Calculated properties

C₁₄H₄Te₁₂ (P2₁) by PET-OMat-S+D3(BJ) (machine-learned potential) → volume 20.5 Å³ per atom
LaPt (P6₃/mmc) by HSE06 → volume 26.6 Å³ per atom
VRuFe₂ (P4/mmm) by PBEsol → volume 11.7 Å³ per atom
Y₅FeAg₄ (P4/mmm) by PBEsol → volume 22.1 Å³ per atom